DFT results

formula  space group  case  theory  surface formation energy [J m⁻²]
TaP  I4₁md, tetragonal  (110) slab, 8.2 Å thick  DFT (PBEsol)  2.62